Simulation summary

Rb2Cu3RhF12 (space group R-3m) was studied in r2SCAN+U, where its rubidium 4p occupation number per atom equals 6.0, its occupied Rb 4p band centre relative to the VBM equals -8.98 eV, its copper 3d occupation number per atom equals 9.1, its occupied Cu 3d band centre relative to the VBM equals -3.24 eV, its rhodium 4d occupation number per atom equals 6.6 and its occupied Rh 4d band centre relative to the VBM equals -3.22 eV. tetragonal Y-Cu-Sn compound YCu<sub>2</sub>Sn<sub>2</sub> (space group P4/nmm, no. 129) was studied in DFT-r2SCAN, where its yttrium 4d occupation number per atom equals 2.1, its yttrium 4d band centre (filled states only, Fermi level at zero) equals -2.32 eV, its copper 3d occupation number per atom equals 9.7, its copper 3d band centre (filled states only, Fermi level at zero) equals -3.52 eV, its tin 5s occupation number per atom equals 1.4 and its tin 5s band centre (filled states only, Fermi level at zero) equals -7.92 eV. Within DFT-r2SCAN, tetragonal rubidium protactinium molybdenum oxide (Rb<sub>2</sub>PaMoO<sub>6</sub>) (space group I4/mmm, no. 139) is found to have a rubidium 4p occupation number per atom of 5.9, an occupied Rb 4p band centre relative to the VBM of -10.54 eV, a protactinium 6d occupation number per atom of 1.7, an occupied Pa 6d band centre relative to the VBM of -4.71 eV, a protactinium 5f occupation number per atom of 1.6 and an occupied Pa 5f band centre relative to the VBM of -3.51 eV. tetragonal Zr-Ag-Zn compound Zr<sub>3</sub>AgZn<sub>2</sub> (space group P4/mmm, no. 123) was studied in DFT-r2SCAN, where its zirconium 4d occupation number per atom equals 3.4, its zirconium 4d band centre (filled states only, Fermi level at zero) equals -1.70 eV, its silver 4d occupation number per atom equals 9.7, its silver 4d band centre (filled states only, Fermi level at zero) equals -5.31 eV, its zinc 3d occupation number per atom equals 9.9 and its zinc 3d band centre (filled states only, Fermi level at zero) equals -7.32 eV. Within DFT-r2SCAN, orthorhombic BaSrCaWO<sub>6</sub> (space group P222, no. 16) is found to have a barium 5p occupation number per atom of 5.9, an occupied Ba 5p band centre relative to the VBM of -10.55 eV, a tungsten 5d occupation number per atom of 3.0, an occupied W 5d band centre relative to the VBM of -3.88 eV, an oxygen 2p occupation number per atom of 5.1 and an occupied O 2p band centre relative to the VBM of -1.81 eV. Within DFT-r2SCAN, tetragonal Nb-Pd-Al compound NbPd<sub>4</sub>Al<sub>5</sub> (space group P4/mmm, no. 123) is found to have a niobium 4d occupation number per atom of 4.4, a niobium 4d band centre (filled states only, Fermi level at zero) of -2.26 eV, a palladium 4d occupation number per atom of 9.4, a palladium 4d band centre (filled states only, Fermi level at zero) of -4.23 eV, an aluminum 3p occupation number per atom of 2.2 and an aluminum 3p band centre (filled states only, Fermi level at zero) of -4.18 eV. orthorhombic cesium zinc hydride (Cs<sub>2</sub>ZnH<sub>4</sub>) (space group Pnma, no. 62) was studied in DFT-r2SCAN, where its cesium 5p occupation number per atom equals 6.0, its occupied Cs 5p band centre relative to the VBM equals -7.47 eV, its zinc 3d occupation number per atom equals 10, its occupied Zn 3d band centre relative to the VBM equals -4.74 eV, its hydrogen 1s occupation number per atom equals 1.6 and its occupied H 1s band centre relative to the VBM equals -1.07 eV. trigonal Ba<sub>6</sub>Y<sub>2</sub>PtRu<sub>3</sub>O<sub>18</sub> (space group P3m1, no. 156) was studied in DFT-r2SCAN, where its barium 5p occupation number per atom equals 5.9, its occupied Ba 5p band centre relative to the VBM equals -12.16 eV, its yttrium 4d occupation number per atom equals 1.3, its occupied Y 4d band centre relative to the VBM equals -3.77 eV, its platinum 5d occupation number per atom equals 7.5 and its occupied Pt 5d band centre relative to the VBM equals -4.34 eV. Within DFT-r2SCAN, Rh2ZnSi (space group P4/mmm) is found to have a rhodium 4d occupation number per atom of 8.6, a rhodium 4d band centre (filled states only, Fermi level at zero) of -3.33 eV, a zinc 3d occupation number per atom of 10, a zinc 3d band centre (filled states only, Fermi level at zero) of -7.54 eV, a silicon 3p occupation number per atom of 2.7 and a silicon 3p band centre (filled states only, Fermi level at zero) of -5.50 eV. Within DFT-r2SCAN, tetragonal Fe-Ru-Al compound FeRuAl<sub>2</sub> (space group P4/mmm, no. 123) is found to have an iron 3d occupation number per atom of 6.9, an iron 3d band centre (filled states only, Fermi level at zero) of -2.31 eV, a ruthenium 4d occupation number per atom of 7.7, a ruthenium 4d band centre (filled states only, Fermi level at zero) of -2.48 eV, an aluminum 3p occupation number per atom of 2.2 and an aluminum 3p band centre (filled states only, Fermi level at zero) of -4.05 eV. Within r2SCAN+rVV10, orthorhombic NbO(N<sub>2</sub>H<sub>6</sub>)F<sub>5</sub>·H<sub>2</sub>O (space group Pnma, no. 62) is found to have an oxygen 2p occupation number per atom of 4.9, an occupied O 2p band centre relative to the VBM of -1.55 eV, a fluorine 2p occupation number per atom of 5.6 and an occupied F 2p band centre relative to the VBM of -2.05 eV. tetragonal Hf-Ni-Pd-Zn compound HfNiPdZn (space group I-4m2, no. 119) was studied in DFT-r2SCAN, where its zinc 3d occupation number per atom equals 9.9 and its zinc 3d band centre (filled states only, Fermi level at zero) equals -7.76 eV. Rb2WBr2F4 (space group I4/mmm, #139) was studied in r2SCAN+U+rVV10, where its rubidium 4p occupation number per atom equals 6.0, its occupied Rb 4p band centre relative to the VBM equals -10.01 eV, its tungsten 5d occupation number per atom equals 3.5, its occupied W 5d band centre relative to the VBM equals -3.67 eV, its bromine 4p occupation number per atom equals 5.5 and its occupied Br 4p band centre relative to the VBM equals -2.02 eV. Within DFT-r2SCAN, trigonal barium protactinium tantalum oxide (BaPaTaO<sub>6</sub>) (space group P-31c, no. 163) is found to have a barium 5p occupation number per atom of 5.9, an occupied Ba 5p band centre relative to the VBM of -10.22 eV, a protactinium 6d occupation number per atom of 1.6, an occupied Pa 6d band centre relative to the VBM of -2.98 eV, a protactinium 5f occupation number per atom of 1.5 and an occupied Pa 5f band centre relative to the VBM of -1.46 eV. ZnMnO(AsO4) (space group Pnma) was studied in r2SCAN+U, where its zinc 3d occupation number per atom equals 9.9, its occupied Zn 3d band centre relative to the VBM equals -5.40 eV, its manganese 3d occupation number per atom equals 4.9, its occupied Mn 3d band centre relative to the VBM equals -3.82 eV, its arsenic 4s occupation number per atom equals 0.5 and its occupied As 4s band centre relative to the VBM equals -10.13 eV. rhombohedral Zr-V-W compound Zr<sub>2</sub>V<sub>3</sub>W (space group R-3m, no. 166) was studied in DFT-r2SCAN, where its zirconium 4d occupation number per atom equals 3.1, its zirconium 4d band centre (filled states only, Fermi level at zero) equals -1.28 eV, its vanadium 3d occupation number per atom equals 3.9, its vanadium 3d band centre (filled states only, Fermi level at zero) equals -1.15 eV, its tungsten 5d occupation number per atom equals 5.2 and its tungsten 5d band centre (filled states only, Fermi level at zero) equals -1.79 eV. Within DFT-r2SCAN, orthorhombic Ca-Ag-In compound Ca<sub>2</sub>Ag<sub>2</sub>In (space group Immm, no. 71) is found to have a silver 4d occupation number per atom of 9.9, a silver 4d band centre (filled states only, Fermi level at zero) of -5.10 eV, an indium 5s occupation number per atom of 1.6, an indium 5s band centre (filled states only, Fermi level at zero) of -5.48 eV, an indium 5p occupation number per atom of 3.4 and an indium 5p band centre (filled states only, Fermi level at zero) of -1.66 eV. Within DFT-r2SCAN, monoclinic Ba-In-Sn compound Ba<sub>2</sub>In<sub>2</sub>Sn<sub>3</sub> (space group C2/m, no. 12) is found to have a tin 5s occupation number per atom of 1.5, a tin 5s band centre (filled states only, Fermi level at zero) of -7.18 eV, a tin 5p occupation number per atom of 2.9 and a tin 5p band centre (filled states only, Fermi level at zero) of -2.55 eV. Within DFT-r2SCAN, monoclinic Pd-Pt-Ag compound Pd<sub>4</sub>PtAg<sub>3</sub> (space group C2/m, no. 12) is found to have a palladium 4d occupation number per atom of 9.4, a palladium 4d band centre (filled states only, Fermi level at zero) of -2.20 eV, a platinum 5d occupation number per atom of 9.2, a platinum 5d band centre (filled states only, Fermi level at zero) of -2.39 eV, a silver 4d occupation number per atom of 9.8 and a silver 4d band centre (filled states only, Fermi level at zero) of -4.26 eV. cubic Mg-Pd-Pt-In compound MgPdPtIn (space group F-43m, no. 216) was studied in DFT-r2SCAN, where its palladium 4d occupation number per atom equals 9.5, its palladium 4d band centre (filled states only, Fermi level at zero) equals -3.17 eV, its platinum 5d occupation number per atom equals 9.2, its platinum 5d band centre (filled states only, Fermi level at zero) equals -3.37 eV, its indium 5s occupation number per atom equals 1.2 and its indium 5s band centre (filled states only, Fermi level at zero) equals -6.65 eV. monoclinic CaB<sub>3</sub>O<sub>4</sub>(OH)<sub>3</sub>·H<sub>2</sub>O (space group P2<sub>1</sub>, no. 4) was studied in DFT-r2SCAN, where its hydrogen 1s occupation number per atom equals 0.4, its occupied H 1s band centre relative to the VBM equals -6.33 eV, its boron 2p occupation number per atom equals 1.1, its occupied B 2p band centre relative to the VBM equals -5.12 eV, its oxygen 2p occupation number per atom equals 5.0 and its occupied O 2p band centre relative to the VBM equals -3.06 eV. Within DFT-r2SCAN, orthorhombic CuPdSbS<sub>3</sub> (space group P2<sub>1</sub>2<sub>1</sub>2<sub>1</sub>, no. 19) is found to have a copper 3d occupation number per atom of 9.7, an occupied Cu 3d band centre relative to the VBM of -2.01 eV, a palladium 4d occupation number per atom of 8.9, an occupied Pd 4d band centre relative to the VBM of -3.06 eV, an antimony 5s occupation number per atom of 1.8 and an occupied Sb 5s band centre relative to the VBM of -8.75 eV. Cu3Nb2O8 (space group P-1) was studied in r2SCAN+U, where its copper 3d occupation number per atom equals 9.2, its occupied Cu 3d band centre relative to the VBM equals -3.30 eV, its niobium 4d occupation number per atom equals 2.6, its occupied Nb 4d band centre relative to the VBM equals -3.71 eV, its oxygen 2p occupation number per atom equals 5.0 and its occupied O 2p band centre relative to the VBM equals -2.73 eV. Ba2Ti6O11N2 (space group Cm) was studied in DFT-r2SCAN, where its nitrogen 2p occupation number per atom equals 4.1 and its occupied N 2p band centre relative to the VBM equals -1.34 eV. monoclinic thallium barium manganese chloride (Tl<sub>2</sub>BaMnCl<sub>6</sub>) (space group P2<sub>1</sub>/c, no. 14) was studied in r2SCAN+U+rVV10, where its thallium 6s occupation number per atom equals 2.0, its occupied Tl 6s band centre relative to the VBM equals -3.16 eV, its thallium 6p occupation number per atom equals 0.8, its barium 5p occupation number per atom equals 6.0, its occupied Ba 5p band centre relative to the VBM equals -11.38 eV and its manganese 3d occupation number per atom equals 5.2. orthorhombic copper zinc oxide (Cu<sub>2</sub>ZnO<sub>3</sub>) (space group Pmmn, no. 59) was studied in r2SCAN+U, where its copper 3d occupation number per atom equals 9.2, its occupied Cu 3d band centre relative to the VBM equals -3.54 eV, its zinc 3d occupation number per atom equals 9.9, its occupied Zn 3d band centre relative to the VBM equals -4.91 eV, its oxygen 2p occupation number per atom equals 5.2 and its occupied O 2p band centre relative to the VBM equals -3.33 eV. tetragonal barium iron molybdenum oxide (Ba<sub>4</sub>Fe<sub>3</sub>MoO<sub>12</sub>) (space group P4/mmm, no. 123) was studied in r2SCAN+U, where its barium 5p occupation number per atom equals 5.9, its occupied Ba 5p band centre relative to the VBM equals -10.47 eV, its iron 3d occupation number per atom equals 5.7, its occupied Fe 3d band centre relative to the VBM equals -5.86 eV, its molybdenum 4d occupation number per atom equals 3.4 and its occupied Mo 4d band centre relative to the VBM equals -4.75 eV. orthorhombic calcium palladium silicide (Ca<sub>2</sub>PdSi) (space group Amm2, no. 38) was studied in DFT-r2SCAN, where its palladium 4d occupation number per atom equals 9.5, its palladium 4d band centre (filled states only, Fermi level at zero) equals -3.46 eV, its silicon 3p occupation number per atom equals 3.8 and its silicon 3p band centre (filled states only, Fermi level at zero) equals -2.18 eV. C6H10N2S2 (space group C2/c) was studied in r2SCAN+rVV10, where its carbon 2p occupation number per atom equals 2.8, its occupied C 2p band centre relative to the VBM equals -6.11 eV, its hydrogen 1s occupation number per atom equals 0.7, its occupied H 1s band centre relative to the VBM equals -5.98 eV, its nitrogen 2p occupation number per atom equals 3.0 and its occupied N 2p band centre relative to the VBM equals -5.91 eV. Within DFT-r2SCAN, SrAg2TiF8 (space group P2/m) is found to have a silver 4d occupation number per atom of 9.9, an occupied Ag 4d band centre relative to the VBM of -1.02 eV, a titanium 3d occupation number per atom of 1.7, an occupied Ti 3d band centre relative to the VBM of -5.84 eV, a fluorine 2p occupation number per atom of 5.6 and an occupied F 2p band centre relative to the VBM of -4.32 eV. Within DFT-r2SCAN, tetragonal Sr<sub>2</sub>Ca<sub>4</sub>As<sub>3</sub>F<sub>2</sub> (space group I4/mmm, no. 139) is found to have an arsenic 4s occupation number per atom of 1.8, an arsenic 4s band centre (filled states only, Fermi level at zero) of -11.41 eV, an arsenic 4p occupation number per atom of 5.0, an arsenic 4p band centre (filled states only, Fermi level at zero) of -3.36 eV, a fluorine 2p occupation number per atom of 5.8 and a fluorine 2p band centre (filled states only, Fermi level at zero) of -9.40 eV. monoclinic Ca-Mg-Ag compound CaMg<sub>9</sub>Ag<sub>3</sub> (space group C2/m, no. 12) was studied in DFT-r2SCAN, where its silver 4d occupation number per atom equals 9.9 and its silver 4d band centre (filled states only, Fermi level at zero) equals -5.31 eV.